Computed values

We ran HSE on O at an interstitial site in amorphous InGaZnO4 formed by cooling at 3 K/ps (at a site where it rests at charge 0 as a peroxide ion, with O bonded to Ga at 1.89 Å, In at 2.19 Å, and O bonded to Zn at 1.96 Å, In at 2.25 Å, Ga at 2.33 Å) (remark: a learned potential made the glass; not checked against measurements, and a related check on crystals missed; the RPA puts such levels lower in energy; one site in one model) and found that its E_CBM - E(0/−2) is 1.18 eV.